First-principles data

[transition-state theory on ωB97M-V//r²SCAN+rVV10] amorphous SiO₂ surface bearing 4.1 OH groups per nm², bis(tert-butylimido)bis(dimethylamido)molybdenum adsorbed on a full inhibitor layer of butylphosphonic acid (bound by BuPO3H2 + OH* → PC4H10O3* + H2O; 3.4 per nm²), surface cell area 1.45 nm² (remark: not checked against measurements; one patch of a glass that a learned potential made; the slab has a lower form; with estimated vibrations): activation energy of non-dissociative desorption at 250 °C (Arrhenius) = 0.96 eV, log10 k_des (k_des in s⁻¹) for desorption of the intact molecule at 150 °C = 8.2, log10 k_des (k_des in s⁻¹) for desorption of the intact molecule at 250 °C = 10.5, log10 k_des (k_des in s⁻¹) for desorption of the intact molecule at 350 °C = 11.9